Simulation summary

r2SCAN meta-GGA predicts that orthorhombic Sc<sub>7</sub>Si<sub>2</sub>Te<sub>2</sub> in No. 44 has a work of adhesion W<sub>ad</sub> on Mg(0001) (r2SCAN) of 1.50 J m⁻².